Formula, Method, Closest Al(ads)–Cu(surf) contact [Å], Shortest bond between an Al atom of the adsorbate and an Al atom of the surface [Å]
atomic Al adsorbed on Al/Cu-terminated θ-CuAl2(101), rev-vdW-DF2, 2.53, 2.70